[HSE] Y2BeO4 in Pnma: electronic permittivity = 3.36, refractive index = 1.83, birefringence = 0.027, reflectance below the gap = 0.086, electronic polarisability = 9.55 Å³ per formula unit